Computed values

At the r2SCAN+rVV10 level, tetragonal (P42/nmc) Hf0.5Zr0.5O2 with N on 3.12% of the anion sites and F on 3.12% of the anion sites (stress-free, one quasi-random Hf16Zr16O60N2F2 cell) (remark: the tetragonal cell is distorted, and is tetragonal only on average) shows a Hf effective coordination number of 6.5, a mean bond distance of Hf to its bonded neighbours of 2.130 Å, a Zr effective coordination number of 6.6, a mean bond distance of Zr to its bonded neighbours of 2.152 Å, an O effective coordination number of 3.3 and a mean bond distance of O to its bonded neighbours of 2.140 Å.
At the r2SCAN+rVV10 level, non-polar orthorhombic (Pbcn) HfO2 (clamped to the polar phase's (101) plane at +3% biaxial strain, in its own lowest orientation) shows a Hf effective coordination number of 5.8, a mean bond distance of Hf to its bonded neighbours of 2.077 Å, an O effective coordination number of 2.9 and a mean bond distance of O to its bonded neighbours of 2.077 Å.